Simulation summary

formula & space group & system & method & remark & result \\
\hline
Mg3Cd3Se5Te & P3m1 & -0.8% uniaxial strain along [0001] & HSE06 hybrid DFT & - & calculated band gap Eg 1.41 eV \\
Na2TaNbO6 & Imm2 & - & MACE-MPA-0 (machine-learned potential) & - & formation enthalpy -2.68 eV per atom \\
As2BaO8Ti & P-3m1, trigonal & - & DFT (PBEsol) & doubtful & me* 0.90 m_0 \\
ClI5Rb2Zr & I4mm, tetragonal & - & DFT (PBEsol) & doubtful & me* 0.97 m_0 \\
BeLi2SiTe4 & I-4, tetragonal & - & r2SCAN meta-GGA & - & formation enthalpy -0.61 eV per atom \\
RhPt3 & Pm-3m & - & AM05 & - & formation enthalpy -0.01 eV per atom \\
Cu2SnTe3 & Imm2, orthorhombic & at 1.5 GPa & HSE06 hybrid DFT & - & average volume per atom 28.2 Å³/atom \\
AlAs2B4Sb3 & Imm2, orthorhombic & +0.75% uniaxial strain along [001] & r2SCAN meta-GGA & without LO-TO splitting & highest phonon wavenumber at q = 0 (without LO–TO splitting) 610 cm^-1 \\
FeNb10Re & I4/mmm, tetragonal & - & WC & - & DOS near EF (about ±0.4 eV) 0.985 states/eV per atom; near-EF spin polarization 2.35 %; highest spin moment of any atom 1.250 μ_B \\
BGa3P4 & P-4m2, tetragonal & +1.5% biaxial strain in the (001) plane & DFT-LDA & - & softest optical mode frequency at q = 0 (negative if unstable) 86.34 cm^-1 \\
NbCo & Pmma & - & r2SCAN meta-GGA & - & average volume per atom 13.9 Å³/atom \\
Ba3BrCl5 & Amm2, orthorhombic & - & r2SCAN meta-GGA & - & average volume per atom 30.6 Å³/atom \\